Calculated properties

| crystal | symmetry | theory | result |
|---|---|---|---|
| orthorhombic Ni2YLa2 | Cmmm, No. 65 | DFT-r2SCAN | per-atom electron population of the occupied Ni(3d) states 8.9; occupied Ni 3d band centre relative to EF -1.82 eV |
| Ag12Au3In | P4/mmm | DFT-r2SCAN | per-atom electron population of the occupied In(5p) states 2.6; occupied In 5p band centre relative to EF -3.43 eV |
| CuFeCr4Se4S4 | F-43m | DFT-r2SCAN | per-atom electron population of the occupied Cu(3d) states 9.7; copper 3d band centre (filled states only, valence band top at zero) -1.73 eV; per-atom electron population of the occupied Fe(3d) states 6.2; iron 3d band centre (filled states only, valence band top at zero) -4.19 eV; per-atom electron population of the occupied Cr(3d) states 4.7; chromium 3d band centre (filled states only, valence band top at zero) -2.46 eV |
| tetragonal BiPd4Ca2Sb3 | P-4m2, No. 115 | DFT-r2SCAN | per-atom electron population of the occupied Pd(4d) states 9.4; occupied Pd 4d band centre relative to EF -3.29 eV; per-atom electron population of the occupied Bi(6s) states 1.8; occupied Bi 6s band centre relative to EF -11.08 eV; per-atom electron population of the occupied Bi(6p) states 3.3; occupied Bi 6p band centre relative to EF -3.54 eV |
| triclinic C14H26N2O12Zn | P-1, No. 2 | r²SCAN+rVV10 | per-atom electron population of the occupied N(2p) states 3.7; nitrogen 2p band centre (filled states only, valence band top at zero) -4.15 eV; per-atom electron population of the occupied H(1s) states 0.5; hydrogen 1s band centre (filled states only, valence band top at zero) -6.17 eV; per-atom electron population of the occupied Zn(3d) states 10; zinc 3d band centre (filled states only, valence band top at zero) -3.60 eV |
| Co3PtAl4 | P4/mmm | DFT-r2SCAN | per-atom electron population of the occupied Pt(5d) states 9.0; occupied Pt 5d band centre relative to EF -4.77 eV; per-atom electron population of the occupied Co(3d) states 8.1; occupied Co 3d band centre relative to EF -2.11 eV; per-atom electron population of the occupied Al(3p) states 2.3; occupied Al 3p band centre relative to EF -4.67 eV |
| monoclinic IrLa2Ge2 | C2/m, No. 12 | DFT-r2SCAN | per-atom electron population of the occupied La(5d) states 2.1; occupied La 5d band centre relative to EF -2.33 eV; per-atom electron population of the occupied La(4f) states 0.2; occupied La 4f band centre relative to EF -1.60 eV; per-atom electron population of the occupied Ir(5d) states 8.0; occupied Ir 5d band centre relative to EF -2.53 eV |
| tetragonal MgScLa2 | P4/mmm, No. 123 | DFT-r2SCAN | per-atom electron population of the occupied La(5d) states 2.7; occupied La 5d band centre relative to EF -1.09 eV; per-atom electron population of the occupied La(4f) states 0.1; occupied La 4f band centre relative to EF -0.58 eV; per-atom electron population of the occupied Sc(3d) states 1.6; occupied Sc 3d band centre relative to EF -0.80 eV |
| Ba2SnTe2S2 | P21/m | r²SCAN+rVV10 | per-atom electron population of the occupied Ba(5p) states 6.0; barium 5p band centre (filled states only, valence band top at zero) -12.97 eV; per-atom electron population of the occupied Sn(5s) states 1.3; tin 5s band centre (filled states only, valence band top at zero) -8.28 eV; per-atom electron population of the occupied Sn(5p) states 2.3; per-atom electron population of the occupied Te(5s) states 1.8 |
| tetragonal Al4Pt3MgLa2 | P-4m2, No. 115 | DFT-r2SCAN | per-atom electron population of the occupied Al(3p) states 2.3; occupied Al 3p band centre relative to EF -2.79 eV |
| hexagonal SnAu2Ba2P | P-6m2, No. 187 | DFT-r2SCAN | per-atom electron population of the occupied Ba(5p) states 6.0; occupied Ba 5p band centre relative to EF -13.56 eV; per-atom electron population of the occupied Au(5d) states 9.7; occupied Au 5d band centre relative to EF -4.57 eV; per-atom electron population of the occupied Sn(5s) states 1.7; occupied Sn 5s band centre relative to EF -7.02 eV |
| orthorhombic SnScCuTe2Se | Cmcm, No. 63 | DFT-r2SCAN | per-atom electron population of the occupied Sn(5p) states 1.7; per-atom electron population of the occupied Te(5s) states 1.8; tellurium 5s band centre (filled states only, valence band top at zero) -11.14 eV; per-atom electron population of the occupied Te(5p) states 4.6; tellurium 5p band centre (filled states only, valence band top at zero) -2.54 eV; per-atom electron population of the occupied Se(4p) states 4.8 |
| monoclinic Au2Ca2Sr3 | C2/m, No. 12 | DFT-r2SCAN | per-atom electron population of the occupied Au(5d) states 9.9; occupied Au 5d band centre relative to EF -4.77 eV |
| monoclinic PaLiNa2Se4 | P2/m, No. 10 | r²SCAN+rVV10 | per-atom electron population of the occupied Pa(6d) states 2.8; per-atom electron population of the occupied Pa(5f) states 1.7; protactinium 5f band centre (filled states only, valence band top at zero) -1.04 eV; per-atom electron population of the occupied Se(4p) states 4.7; selenium 4p band centre (filled states only, valence band top at zero) -1.60 eV |
| triclinic C26H36N2O2 | P-1, No. 2 | r²SCAN+rVV10 | per-atom electron population of the occupied N(2p) states 3.4; nitrogen 2p band centre (filled states only, valence band top at zero) -4.37 eV |
| In2Hf3Se6 | C2/m | r²SCAN+rVV10 | per-atom electron population of the occupied In(5s) states 1.8; occupied In 5s band centre relative to EF -4.65 eV; per-atom electron population of the occupied In(5p) states 1.0; per-atom electron population of the occupied Hf(5d) states 2.9; per-atom electron population of the occupied Se(4p) states 4.5; occupied Se 4p band centre relative to EF -4.34 eV |